Compound & Symmetry & Method & Lowest zone-centre optic mode frequency (negative when imaginary) [1/cm] \\
\hline
InCu3SrSe4 & Ama2, orthorhombic & SevenNet-l3i5 (machine-learned potential) & 32.17 \\
Ru5Pd2Si2Ge2 & P3m1 & PET-OMat-S (machine-learned potential) & 56.47 \\